{"compound": "chlorinated m-HfO2(-111) (2.3 terminal Cl/nm², 6.9 bridging Cl/nm²)", "system": "reaction Cl* + Hf(NMe2)4 → NMe2* + HfCl(NMe2)3 (Hf(NMe2)4 = tetrakis(dimethylamido)hafnium), 1.31 nm² cell, gas at 10 Pa", "method": "transition-state theory on optB88-vdW//r²SCAN+rVV10", "remark": "not checked against measurements; includes the strain of a crowded layer", "Arrhenius activation energy of desorption of the gaseous product (250 °C) [eV]": 0.68, "log10 of the rate constant of desorption of the gaseous product in s⁻¹ (250 °C)": 11.3}
{"compound": "wurtzite CoO(0001) with 5.7 bridging OH per nm² (a model of cobalt's native oxide)", "system": "reaction Ru(PhEt)(Et-chd) → Ru(PhEt)* + Et-chd (Ru(PhEt)(Et-chd) = (1-ethyl-1,4-cyclohexadiene)(ethylbenzene)ruthenium), 1.40 nm² cell, gas at 10 Pa", "method": "transition-state theory on optB88-vdW//r²SCAN+rVV10", "remark": "not checked against measurements; this method nearly closes the oxide's gap", "Arrhenius activation energy of desorption of the gaseous product (250 °C) [eV]": 0.77, "log10 of the rate constant of desorption of the gaseous product in s⁻¹ (250 °C)": 9.3}
{"compound": "amorphous Si3N4 with surface densities of 4.3 NH2 and 4.3 NH per nm²", "system": "reaction [C2H4S2]H* + Ru(EtCp)2 → [C2H4S2]Ru(EtCp)* + EtCpH (Ru(EtCp)2 = bis(ethylcyclopentadienyl)ruthenium) at a full inhibitor layer of 1,2-ethanedithiol (bound by ethanedithiol + NH2* → C2H5S2* + NH3; 3.4 per nm²), less one molecule per cell,, 1.16 nm² cell, gas at 10 Pa", "method": "transition-state theory on optB88-vdW//r²SCAN+rVV10", "remark": "not checked against measurements; its edge-sharing tetrahedra may be unusually reactive; one patch of a glass that a learned potential made; the reference layer relaxed to a lower form; the slab has a lower form; with estimated vibrations", "Arrhenius activation energy of desorption of the gaseous product (250 °C) [eV]": 2.01, "log10 of the rate constant of desorption of the gaseous product in s⁻¹ (250 °C)": -0.9}
{"compound": "a-SiO2 (4.1 OH/nm²)", "system": "reaction C4H7O2* + H2 → nPrCOOH + H* at a full inhibitor layer of butanoic acid (bound by nPrCOOH + OH* → C4H7O2* + H2O; 3.4 per nm²), 1.45 nm² cell, gas at 10 Pa", "method": "transition-state theory on optB88-vdW//r²SCAN+rVV10", "remark": "r2SCAN+rVV10 missed its lab check on layers' densities and losses; one patch of a glass that a learned potential made; the slab has a lower form", "Arrhenius activation energy of desorption of the gaseous product (250 °C) [eV]": 0.98, "log10 of the rate constant of desorption of the gaseous product in s⁻¹ (250 °C)": 8.2}
{"compound": "bare copper(111)", "system": "reaction [C6H6N]* + HfCp2Me2 → Me* + [C6H6N]Hf(C5H5)2Me (HfCp2Me2 = bis(cyclopentadienyl)dimethylhafnium) at a full inhibitor layer of aniline (bound by aniline → C6H6N* + ½ H2; 5.4 per nm²), 1.48 nm² cell, gas at 10 Pa", "method": "transition-state theory on optB88-vdW//r²SCAN+rVV10", "remark": "not checked against measurements; a surface atom is drawn up, over an unknown barrier; with estimated vibrations", "Arrhenius activation energy of desorption of the gaseous product (250 °C) [eV]": 1.64, "log10 of the rate constant of desorption of the gaseous product in s⁻¹ (250 °C)": 3.1}
{"compound": "bare Pt(111)", "system": "reaction C2H3O2* + H2O → AcOH + OH* at a full inhibitor layer of acetic acid (bound by AcOH → C2H3O2* + ½ H2; 7.2 per nm²), 1.67 nm² cell, gas at 10 Pa", "method": "transition-state theory on optB88-vdW//r²SCAN+rVV10", "remark": "r2SCAN+rVV10 missed its lab check on layers' densities and losses", "Arrhenius activation energy of desorption of the gaseous product (250 °C) [eV]": 1.12, "log10 of the rate constant of desorption of the gaseous product in s⁻¹ (250 °C)": 6.1}
{"compound": "amorphous Al2O3 with 7.2 OH per nm²", "system": "reaction O-H* + InMe3 → O-InMe2* + CH4 (InMe3 = trimethylindium) at a full inhibitor layer of (dimethylamino)trimethylsilane (bound by SiMe3(NMe2) + H* → SiC3H9* + C2H7N; 2.7 per nm²), 1.11 nm² cell, gas at 10 Pa", "method": "transition-state theory on optB88-vdW//r²SCAN+rVV10", "remark": "not checked against measurements; one patch of a glass that a learned potential made; the separated products may be too high; the slab has a lower form; with estimated vibrations", "Arrhenius activation energy of desorption of the gaseous product (250 °C) [eV]": 0.27, "log10 of the rate constant of desorption of the gaseous product in s⁻¹ (250 °C)": 12.1}
{"compound": "pristine (100) surface of TiN", "system": "reaction C4H10O3P* + H2 → BuPO3H2 + H* at a full inhibitor layer of butylphosphonic acid (bound by BuPO3H2 → PC4H10O3* + ½ H2; 5.6 per nm²), 1.78 nm² cell, gas at 10 Pa", "method": "transition-state theory on r²SCAN+rVV10", "remark": "this method missed its lab check on layers' densities and losses", "Arrhenius activation energy of desorption of the gaseous product (250 °C) [eV]": 1.65, "log10 of the prefactor of desorption of the gaseous product in s⁻¹ (250 °C)": 22.6, "log10 of the rate constant of desorption of the gaseous product in s⁻¹ (250 °C)": 6.7}
{"compound": "Si0.5Ge0.5(100)-(2×1):H (1 H per dimer atom)", "system": "reaction Ru(dmbd)(CO)3 → Ru(dmbd)(CO)2* + CO (Ru(dmbd)(CO)3 = tricarbonyl(2,3-dimethylbutadiene)ruthenium), 1.22 nm² cell, gas at 10 Pa", "method": "transition-state theory on r²SCAN+rVV10", "remark": "not checked against measurements; one random arrangement of the alloy; with estimated vibrations", "Arrhenius activation energy of desorption of the gaseous product (250 °C) [eV]": 0.06, "log10 of the prefactor of desorption of the gaseous product in s⁻¹ (250 °C)": 12.5, "log10 of the rate constant of desorption of the gaseous product in s⁻¹ (250 °C)": 11.9}
{"compound": "bare ruthenium(0001)", "system": "reaction C3H7O* + H2 → iPrOH + H* at a full inhibitor layer of isopropanol (bound by iPrOH → C3H7O* + ½ H2; 3.8 per nm²), 1.57 nm² cell, gas at 10 Pa", "method": "transition-state theory on r²SCAN+rVV10", "remark": "this method missed its lab check on layers' densities and losses", "Arrhenius activation energy of desorption of the gaseous product (250 °C) [eV]": 0.65, "log10 of the prefactor of desorption of the gaseous product in s⁻¹ (250 °C)": 17.0, "log10 of the rate constant of desorption of the gaseous product in s⁻¹ (250 °C)": 10.7}
{"compound": "a-Ta2O5 (4.7 OH/nm²) bearing O-MoH(C5H5)2* formed by O-H* + Cp2MoH2 → O-MoH(C5H5)2* + H2", "system": "reaction MoH(C5H5)2* + H2 → MoH2(C5H5)2* + H* (with that H on an atom that held the fragment, and then MoC10H12 leaves to the gas), 1.27 nm² cell, gas at 10 Pa", "method": "transition-state theory on optB88-vdW//r²SCAN+rVV10", "remark": "not checked against measurements; one patch of a glass that a learned potential made; the precursor's own reaction is doubtful; the slab has a lower form", "Arrhenius activation energy of desorption of the gaseous product (250 °C) [eV]": 1.34, "log10 of the rate constant of desorption of the gaseous product in s⁻¹ (250 °C)": 5.6}
{"compound": "(3 OH + 1 H2O) per 4 top Ga atoms on GaN(0001)", "system": "reaction O-H* + MoF6 → O-MoF5* + HF, 1.05 nm² cell, gas at 10 Pa", "method": "transition-state theory on r²SCAN+rVV10", "remark": "not checked against measurements; the polar slab has an unscreened field; the slab has a lower form", "Arrhenius activation energy of desorption of the gaseous product (250 °C) [eV]": 0.93, "log10 of the prefactor of desorption of the gaseous product in s⁻¹ (250 °C)": 17.2, "log10 of the rate constant of desorption of the gaseous product in s⁻¹ (250 °C)": 8.2}
{"compound": "Cu2O(100) with 5.6 bridging OH per nm² (a model of copper's native oxide), carrying the product of O-H* + Mo(NMe2)4 → O-Mo(NMe2)3* + HNMe2", "system": "reaction Mo(NMe2)3* + H2 → MoH(NMe2)2* + HNMe2, 1.43 nm² cell, gas at 10 Pa", "method": "transition-state theory on optB88-vdW//r²SCAN+rVV10", "remark": "not checked against measurements; a structure isn't fully relaxed", "Arrhenius activation energy of desorption of the gaseous product (250 °C) [eV]": 0.81, "log10 of the rate constant of desorption of the gaseous product in s⁻¹ (250 °C)": 10.0}
{"compound": "amorphous MoO3 with 4.1 OH/nm² (model of the native oxide on Mo)", "system": "reaction Ru(EtCp)2 → C14H17Ru* + H* (by C-H scission, and then H2O leaves to the gas; Ru(EtCp)2 = bis(ethylcyclopentadienyl)ruthenium) at a full inhibitor layer of (dimethylamino)trimethylsilane (bound by SiMe3(NMe2) + H* → SiC3H9* + C2H7N; 2.7 per nm²), 1.46 nm² cell, gas at 10 Pa", "method": "transition-state theory on HSE06-D3(BJ)//r²SCAN+rVV10", "remark": "not checked against measurements; one patch of a glass that a learned potential made; with estimated vibrations", "Arrhenius activation energy of desorption of the gaseous product (250 °C) [eV]": 0.75, "log10 of the rate constant of desorption of the gaseous product in s⁻¹ (250 °C)": 5.4}
{"compound": "bare Mo(110)", "system": "reaction C6H5* + H2 → C6H6 + H* at a full inhibitor layer of C6H6 (bound by C6H6 → C6H5* + ½ H2; 2.6 per nm²), 1.54 nm² cell, gas at 10 Pa", "method": "transition-state theory on r²SCAN+rVV10", "remark": "this method missed its lab check on layers' densities and losses", "Arrhenius activation energy of desorption of the gaseous product (250 °C) [eV]": 2.32, "log10 of the prefactor of desorption of the gaseous product in s⁻¹ (250 °C)": 17.4, "log10 of the rate constant of desorption of the gaseous product in s⁻¹ (250 °C)": -5.0}
{"compound": "amorphous WO3 with 4.1 OH per nm² (a model of tungsten's native oxide), carrying the product of O-H* + Ru(EtCp)(NC4H4) → O-Ru(EtCp)* + pyrrole", "system": "reaction Ru(EtCp)* + H2 → RuH* + EtCpH, 1.46 nm² cell, gas at 10 Pa", "method": "transition-state theory on rev-vdW-DF2//r²SCAN+rVV10", "remark": "not checked against measurements; a structure isn't fully relaxed; one patch of a glass that a learned potential made; the reference surface relaxed to a lower form; with estimated vibrations", "Arrhenius activation energy of desorption of the gaseous product (250 °C) [eV]": 3.26, "log10 of the rate constant of desorption of the gaseous product in s⁻¹ (250 °C)": -12.5}
{"compound": "a-InGaZnO4 (6.9 OH/nm²)", "system": "reaction O-H* + Hf(NEtMe)4 → O-Hf(NEtMe)3* + HNEtMe (Hf(NEtMe)4 = tetrakis(ethylmethylamido)hafnium), 2.33 nm² cell, gas at 10 Pa", "method": "transition-state theory on rev-vdW-DF2//r²SCAN+rVV10", "remark": "not checked against measurements; one patch of a glass that a learned potential made; other bonds change too; the slab has a lower form", "Arrhenius activation energy of desorption of the gaseous product (250 °C) [eV]": 0.81, "log10 of the rate constant of desorption of the gaseous product in s⁻¹ (250 °C)": 10.4}
{"compound": "pristine (110) surface of NiAl", "system": "reaction [C4H9S]* + Hf(NMe2)4 → NMe2* + [C4H9S]Hf(NMe2)3 (Hf(NMe2)4 = tetrakis(dimethylamido)hafnium) at a full inhibitor layer of butanethiol (bound by BuSH → C4H9S* + ½ H2; 6.5 per nm²), 0.92 nm² cell, gas at 10 Pa", "method": "transition-state theory on rev-vdW-DF2//r²SCAN+rVV10", "remark": "not checked against measurements; a surface atom is drawn up, over an unknown barrier; the separated products may be too high; with estimated vibrations", "Arrhenius activation energy of desorption of the gaseous product (250 °C) [eV]": 1.08, "log10 of the rate constant of desorption of the gaseous product in s⁻¹ (250 °C)": 12.6}
{"compound": "bare C54-TiSi2(001)", "system": "reaction C4H10O3P* + H2 → BuPO3H2 + H* at a full inhibitor layer of butylphosphonic acid (bound by BuPO3H2 → PC4H10O3* + H*; 3.8 per nm²), 1.57 nm² cell, gas at 10 Pa", "method": "transition-state theory on r²SCAN+rVV10", "remark": "this method missed its lab check on layers' densities and losses; may be too slow, as its settled product isn't used; the slab has a lower form", "Arrhenius activation energy of desorption of the gaseous product (250 °C) [eV]": 3.04, "log10 of the prefactor of desorption of the gaseous product in s⁻¹ (250 °C)": 20.4, "log10 of the rate constant of desorption of the gaseous product in s⁻¹ (250 °C)": -8.8}
{"compound": "Si(100)-(2×1), with one OH and one H on each dimer, and every OH on the same side of the row", "system": "reaction O-H* + MoCl5 → O-MoCl4* + HCl, 1.18 nm² cell, gas at 10 Pa", "method": "transition-state theory on rev-vdW-DF2//r²SCAN+rVV10", "remark": "not checked against measurements; a lower, reacted state exists; other bonds change too", "Arrhenius activation energy of desorption of the gaseous product (250 °C) [eV]": 0.21, "log10 of the rate constant of desorption of the gaseous product in s⁻¹ (250 °C)": 12.7}
{"compound": "(0001) facet of hexagonal La2O3 bearing 10.0 hydroxyl (OH) groups per square nanometer", "system": "reaction [C6H6N]* + MoCl5 → Cl* + [C6H6N]MoCl4 at a full inhibitor layer of aniline (bound by aniline + OH* → C6H6N* + H2O; 3.3 per nm²), 1.20 nm² cell, gas at 10 Pa", "method": "transition-state theory on HSE06-D3(BJ)//r²SCAN+rVV10", "remark": "not checked against measurements; its electronic state is in doubt; other bonds change too; the slab has a lower form; the surface has many forms, and lower ones may exist; with estimated vibrations", "Arrhenius activation energy of desorption of the gaseous product (400 °C) [eV]": 1.12, "log10 of the rate constant of desorption of the gaseous product in s⁻¹ (400 °C)": 11.4}
{"compound": "bare tungsten(110)", "system": "reaction C5H14NSi* + H2 → SiMe3(NMe2) + H* at a full inhibitor layer of (dimethylamino)trimethylsilane (bound by SiMe3(NMe2) → SiC5H14N* + ½ H2; 2.0 per nm²), 1.48 nm² cell, gas at 10 Pa", "method": "transition-state theory on optB88-vdW//r²SCAN+rVV10", "remark": "r2SCAN+rVV10 missed its lab check on layers' densities and losses", "Arrhenius activation energy of desorption of the gaseous product (250 °C) [eV]": 1.00, "log10 of the rate constant of desorption of the gaseous product in s⁻¹ (250 °C)": 9.2}
{"compound": "clean NiSi(010) facet (space group No. 62 in the Pnma setting, shortest lattice vector b)", "system": "reaction [C6H5N]H* + Hf(NMe2)4 → [C6H5N]Hf(NMe2)3* + HNMe2 (Hf(NMe2)4 = tetrakis(dimethylamido)hafnium) at a full inhibitor layer of aniline (bound by aniline → C6H6N* + H*; 2.7 per nm²), 1.13 nm² cell, gas at 10 Pa", "method": "transition-state theory on rev-vdW-DF2//r²SCAN+rVV10", "remark": "not checked against measurements; other bonds change too; the slab has a lower form; with estimated vibrations", "Arrhenius activation energy of desorption of the gaseous product (250 °C) [eV]": 0.64, "log10 of the rate constant of desorption of the gaseous product in s⁻¹ (250 °C)": 12.4}